First-principles data

Compound & Functional & Remark & Calculated insulator bandgap E$_{g}$ [eV] \\
\hline
Al$_{0.9}$Pr$_{0.1}$O$_{1.5}$ gate dielectric on 4H-SiC & dielectric-dependent PBE0 & a learned potential made the glass; 4f levels left out & 6.989 \\
Hf$_{0.2}$Ti$_{0.8}$O$_{2}$ gate dielectric on 1L-WS$_{2}$ & dielectric-dependent PBE0 & a learned potential made the glass; this method failed its lab check & 4.806 \\
Y$_{0.7}$Ta$_{0.3}$O$_{1.8}$ gate dielectric on GaN & dielectric-dependent PBE0 & a learned potential made the glass & 5.874 \\
amorphous Ca0.7Ta0.3O1.45 on GaN & dielectric-dependent PBE0 & a learned potential made the glass & 5.932 \\
amorphous Mg0.6Sc0.4O0.87N0.22 on GaN & dielectric-dependent PBE0 & a learned potential made the glass & 4.247 \\
Hf$_{0.5}$Mg$_{0.5}$O$_{1.29}$N$_{0.14}$ gate dielectric on GaN & dielectric-dependent PBE0 & a learned potential made the glass & 5.290 \\
Zn$_{0.9}$Si$_{0.1}$O$_{1.1}$ gate dielectric on GaN & dielectric-dependent PBE0 & a learned potential made the glass & 3.747 \\
Hf$_{0.7}$Zn$_{0.3}$O$_{1.7}$ gate dielectric on 4H-SiC & dielectric-dependent PBE0 & a learned potential made the glass & 5.577 \\